Calculated properties

crystal  case  functional  remark  electron affinity [eV]
PtS2  atomically thin sheet  HSE06@PBE  -  4.32
BiSbSeTe2  sheet  DFT (PBEsol)  doubtful  4.45
Bi3SbTe6  atomically thin sheet, under an in-plane biaxial strain of +0.8%  DFT (PBEsol)  -  4.54
MoSSe  atomically thin sheet  PBE0@PBE  doubtful  3.79
ordered Mo0.25W0.75S0.5Se1.5  atomically thin sheet, under an in-plane biaxial strain of +2%  HSE06@PBE  doubtful  3.73
GeBiInS4  atomically thin sheet  DFT-LDA  doubtful  5.72
GeSb2SeTe3  atomically thin sheet, uniaxial ε = +1% along the shortest lattice translation  HSE06 hybrid DFT  doubtful  4.75
W2SeTe3  sheet, +0.75% uniaxial strain in its plane, at right angles to a shortest lattice vector  DFT (PBE)  doubtful  3.51
Hf3S5Te  sheet, +1.5% biaxial strain in its plane  HSE06@PBE  -  4.49
SnO  atomically thin sheet, under an in-plane biaxial strain of +1%  DFT (PBEsol)  -  2.53
ordered Sn0.75Ge0.25S0.25Se1.75  atomically thin sheet, under an in-plane biaxial strain of +2%  HSE06+D3(BJ)  doubtful  5.36
CrBr3  atomically thin sheet, under an in-plane biaxial strain of +1.5%  r2SCAN+rVV10  doubtful  5.00